First-principles data

With r2SCAN, we obtain for the (10$\bar{2}$) surface plane of triclinic Mn$_{4}$Al$_{11}$ a surface energy of 1.5 J/m2.
Calculations on NaYZrS$_{4}$ (P2/m, #10) with r2SCAN yield a bulk modulus K of 35 GPa.
Calculations on the (010) surface plane of ordered CdSiSb$_{1.5}$P$_{0.5}$ (C2, #5) with r2SCAN yield a surface energy of 0.6 J/m2.
With derived from r²SCAN and from the RPA on formation and cohesion (on r²SCAN's orbitals), we obtain for Ta2V3Si (P63/mmc) an unsigned error in the DFT E$_{form}$ relative to RPA of 0.054 eV per atom.
With diffusion Monte Carlo on cohesion (with LDA's fixed nodes, against r²SCAN), we obtain for ScSBr (Pmmn, #59) a cohesive energy correction ΔE$_{coh}$ from diffusion quantum Monte Carlo of -0.05 eV per atom.
Calculations on Ca3Co2O7 (Cmc21) with r²SCANh yield a net magnetization of 0.0 μ_B/atom.
Calculations on CuNi$_{9}$O$_{10}$ (P$\bar{1}$, #2) with r²SCAN+U yield a mass density of 6.80 g cm⁻³ and an E$_{hull}$ (compound itself excluded from the hull) of 26 meV per atom.
Calculations on MgMnO$_{3}$ (R$\bar{3}$, #148) with HSE06 yield an atomic volume of 10 Å3/atom.
With r2SCAN, we obtain for Ta5Ga3 (I4/mcm) an elongation at peak tensile stress of 20 % and a σ$_{ideal}$ (tension ∥ c) of 26.9 GPa.
Calculations on Ca3YNi8 (R3m) with r2SCAN yield a bulk modulus K of 107 GPa.
Calculations on HfCoAs (Pnma) with r²SCAN+rVV10 yield a net magnetization of 0.0 μ_B/atom.
With r²SCAN+rVV10, we obtain for RbNaZrS$_{3}$ (C2/c, #15) a net magnetization of 0.0 μ_B/atom.
Calculations on BaS2 (C2/c) with diffusion Monte Carlo on cohesion (with LDA's fixed nodes, against r²SCAN) yield a cohesive energy correction ΔE$_{coh}$ from diffusion quantum Monte Carlo of -0.02 eV per atom.
Calculations on the (101) surface plane of Ti$_{2}$V$_{3}$C$_{4}$ (C2/m, #12) with r2SCAN yield an electron work function of 4.1 eV.
With r2SCAN, we obtain for the (011) surface of CaIrO3 (Cmcm) a surface energy of 1.3 J/m2.
With r2SCAN, we obtain for MgNi$_{2}$O$_{4}$ (I4$_{1}$/amd, #141) an elastic shear modulus of 63 GPa and a Young's modulus of 170 GPa.